First-principles data

HSE06 predicts that tetragonal InAl₂P₂Sb (I4̄m2) (pressure: 2 GPa) has a calculated VBM–CBM gap of 1.62 eV. HSE06 predicts that K2H2Se (C2/c) has a calculated VBM–CBM gap of 4.40 eV. HISS predicts that hexagonal Ti₄Al₃ intermetallic (P6/mmm) (+1.5% [11̄00]/[0001] shear strain) has a calculated VBM–CBM gap of 0.00 eV. r2SCAN gives rhombohedral CdTl₄P₄S (R3m) (pressure: 0.5 GPa) a calculated VBM–CBM gap of 0.00 eV. MGGAC gives cubic lead titanium fluoride (PbTiF₆) (Fm3̄m) a calculated VBM–CBM gap of 4.10 eV. HSE06 predicts that tetragonal Pt₂CuGa intermetallic (P4/mmm) has a calculated VBM–CBM gap of 0.00 eV. HSE06 predicts that tetragonal BaCuSn intermetallic (P4/nmm) (same cell size and shape as CaCuSn) has a calculated VBM–CBM gap of 0.00 eV. SOGGA gives t-Se ((0001) plane strained biaxially by -3%) a calculated VBM–CBM gap of 0.56 eV. In the lab, unstrained Se (P3121) shows a band gap of 1.86 eV. HSE06+D3(BJ) predicts that IO2F (Cc) (remark: doubtful: it relaxed to a cell whose proportions differ from the given one's by over 8%) has a calculated VBM–CBM gap of 4.48 eV. optB88-vdW gives ZnTiN2 (I-42d) (+1.12% shear strain between [001] and [100]) a calculated VBM–CBM gap of 1.70 eV. LDA (VWN) predicts that Cr3N2 (R-3m) (-2.4% uniaxial strain along [1-100]) has a calculated VBM–CBM gap of 0.00 eV. HSE06 predicts that hexagonal molybdenum arsenide (MoAs) (P6̄m2) (-3% strain along the [0001] axis, no transverse cell relaxation) has a calculated VBM–CBM gap of 0.00 eV.